Simulation summary

formula  case  method  remark  adsorption energy of the reactant before it reacts (negative values mean binding) [eV]  reaction energy relative to the separated reactants [eV]  reaction energy relative to the separated reactants, product at the best site found [eV]
α-cristobalite SiO2(101) with 4.9 single silanols per nm²  reaction O-SiHMe(OEt)* + O3 → O-SiMe(OEt)(OOOH)* (oxidant's insertion; following O-H* + SiHMe(OEt)2 → O-SiHMe(OEt)* + EtOH; the grafted Si is bonded to one O of the surface), 1.63 nm² cell  ωB97M-V//r²SCAN+rVV10  not checked against measurements  -0.28  -4.11  -4.23